Computed values

r²SCAN on r²SCAN+rVV10 geometries run on clean Ru(0001) surface, surface Ru atom (bonded to 9 Ru, and to 2 C and Co of the adsorbate; 0.1 Å above the adsorbate-free surface's top heavy atom; one of 2 alike) beside intact adsorbed dicobalt hexacarbonyl tert-butylacetylene, coverage = 0.63/nm2 (remark: partly dissociated, with a bond stretched by over 18%) finished: Bader charge of Ru (ground state) = 0.16 e, Bader charge of Ru (with the core hole, counting its charge) = -0.16 e